Simulation summary

- melt-quenched amorphous InGaZnO<sub>4</sub> (quench rate 3 K/ps), O atom (of a hydroxyl; neighbours Zn at 2.13 Å (which has 4 O), In at 2.20 Å (6 O), In at 2.20 Å (5 O); H at 0.980 Å; 0.98 Å from the defect) at an O vacancy holding two H (charge +2; as one H on metal and a hydroxyl; the missing O was bonded to 2 In and 1 Ga; nearest metals Ga at 1.9 Å, In at 2.0 Å, In at 2.3 Å, Ga at 3.3 Å and Zn at 3.6 Å): HSE06 ΔSCF on r2SCAN geometries (remark: a learned potential made the glass; without the cell's charged background, about 0.2 eV higher per unit of positive charge) O 1s core-level binding energy shift relative to the O average in the defect-free film 1.97 eV